When zinc-blende CdS in F-43m is calculated with derived from AMSET without the carriers' screening of phonons (r2SCAN's bands fitted to HSE06's, with spin-orbit coupling), and from the phonons' Boltzmann equation (r2SCAN+rVV10), the n-type zT_max at 600 K with κ_lat extrapolated from 300 K is 0.0405.